Calculated properties

At the r2SCAN+rVV10 level, CsLi2SbI6 (No. 148) shows an electron band mass of 2.60 m_0. At the DFT (r2SCAN) level, ThNF (R-3m) shows a zz component of the Th electric-field-gradient tensor in its principal axis system of 8.18 ×10²¹ V/m², an EFG asymmetry parameter η at the Th site of 0.00, an abs(CQ) for Th of 615 MHz, a highest NQR transition frequency for Th of 185 MHz, a zz component of the N electric-field-gradient tensor in its principal axis system of -0.185 ×10²¹ V/m² and an EFG asymmetry parameter η at the N site of 0.00. According to r2SCAN+rVV10, the Cs-K-Yb-Bi compound CsKYb2Bi2 (No. 99) has an Yb–Bi nearest-neighbor distance of 3.19 Å, a Cs–Bi nearest-neighbor distance of 3.79 Å and a K–Bi nearest-neighbor distance of 3.84 Å. At the DFT (r2SCAN) level, the Hf-Mo-Ir compound Hf2MoIr (No. 123) shows a plasma frequency of 4.61 eV, a √⟨v_F²⟩ of 4.40 ×10⁵ m/s, a resistivity–mean free path product (ρλ) of 11.2 ×10⁻¹⁶ Ω m², an ωp,min of 4.04 eV, a largest intraband plasma frequency of 4.87 eV and a best-axis ρλ of 9.67 ×10⁻¹⁶ Ω m². According to DFT (r2SCAN), Ag5Zn4Ga2 (C2/m) has a DOS at EF of 0.24 per eV per atom. According to r2SCAN+rVV10, LaCu2Sb2O4S2 (I4/mmm) has a S 3p PDOS per atom integrated over occupied states of 4.9 and a barycentre of the filled part of the S 3p band referenced to the Fermi energy of -3.43 eV. At the DFT (r2SCAN) level, Cs2KFe(CN)6 (P21/c) shows a C–N nearest-neighbor distance of 1.16 Å, a Fe–C nearest-neighbor distance of 1.91 Å, a K–N nearest-neighbor distance of 2.81 Å and a Cs–N nearest-neighbor distance of 3.24 Å. At the DFT (r2SCAN) level, 6H-perovskite Ba3ErRu2O9 shows a zz component of the Ru electric-field-gradient tensor in its principal axis system of -9.48 ×10²¹ V/m², an EFG asymmetry parameter η at the Ru site of 0.00, an abs(CQ) for Ru of 105 MHz and a highest NQR transition frequency for Ru of 31.6 MHz. At the DFT (r2SCAN) level, defect chalcopyrite CdGa2S4 (I-4) shows a mean Bader basin volume V_Bader of Cd of 20.0 Å³, a mean Bader basin volume V_Bader of Ga of 12.5 Å³ and a mean Bader basin volume V_Bader of S of 28.7 Å³. At the hybrid DFT (HSE06) level, C12H14Cl2I4N2Pb (P21/c) shows a calculated Eg of 2.85 eV. According to r2SCAN+rVV10, Sn3As2Te6 (P-3) has a Re(ε) at 633 nm of 14 and an absorptive part ε2 of the complex permittivity for 633 nm light of 20. At the r2SCAN+rVV10 level, the iron selenide Fe2Se (No. 63) shows a magnetic moment per atom of 0.00 μB/atom. According to DFT (r2SCAN), the La-Co-In compound La8Co4In (No. 12) has an elastic tensor component C44 of 12.4 GPa, an elastic tensor component C55 of 15.0 GPa, an elastic tensor component C66 of 24.0 GPa, an elastic tensor component C15 of 5.6 GPa, an elastic tensor component C25 of -3.5 GPa and an elastic tensor component C35 of -5.3 GPa. According to DFT (r2SCAN), Ti3Se3S (No. 176) has a zz component of the Ti electric-field-gradient tensor in its principal axis system of 2.87 ×10²¹ V/m², an EFG asymmetry parameter η at the Ti site of 0.88, an abs(CQ) for Ti of 17.2 MHz, a highest NQR transition frequency for Ti of 3.37 MHz, a zz component of the Se electric-field-gradient tensor in its principal axis system of 3.92 ×10²¹ V/m² and an EFG asymmetry parameter η at the Se site of 0.61. At the r2SCAN+rVV10 level, Tl4Pd3Cl10 (I-42d) shows a centroid of the occupied Cl 3p PDOS (E_VBM = 0) of -2.70 eV. At the DFT (r2SCAN) level, the titanium iridium nitride Ti2IrN (No. 166) shows a mean Bader basin volume V_Bader of Ti of 8.7 Å³, a mean Bader basin volume V_Bader of Ir of 21.2 Å³ and a mean Bader basin volume V_Bader of N of 10.7 Å³.